r2SCAN predicts that monoclinic HfCrAgS4 in Cm has a maximum local spin magnetic moment μ_spin within a sphere of 2.76 Bohr magnetons. r2SCAN predicts that Fe3PdP2 in Pmc21 has a shortest Fe–P distance of 2.14 Å and a shortest Pd–P distance of 2.46 Å. r2SCAN gives Al9Si2O16(BO3) in Cm an electron effective mass at 30° from [10−1] of 0.45 mₑ, an effective mass of electrons along the crystallographic b axis of 0.46 mₑ and an electron effective mass at 7° from [101] of 0.48 mₑ. r2SCAN predicts that orthorhombic CuIrRhHf in Pmmm has an atomic volume of 14.7 Å3/atom.